compound; space group; system; functional; heat of formation [eV/atom]
monoclinic BaSrMg₂O₈; C2, No. 5; 1 + 1 superlattice; PBEsol; -1.7